Calculated properties

Mo2C [Pbcn], dissolved Sn, rich limits set by the pure elements or spontaneous vacancies, ignoring other compounds by RPBE on r²SCAN geometries (remark: the same calculation in r2SCAN missed its lab check; this route is in doubt) -> equilibrium E<sub>a</sub> for Mo-vacancy-assisted diffusion from the ground-state site, Mo-rich 4.84 eV, equilibrium activation energy Q for diffusion via Mo vacancies in the C-rich limit, measured from its lowest-energy site 4.57 eV